cubic MgTi3C (Pm-3m, No. 221), Mg-site Sn (SnMg), substituted fraction x = 1/8 by optB86b-vdW -> density of states within about 0.4 eV of the Fermi level 0.663 states/eV per atom
HfTa2Mn3, (110) film, ~9 Å thick, outermost Mn replaced by Re by EV93 -> density of states within about 0.2 eV of the Fermi level 0.857 states/eV per atom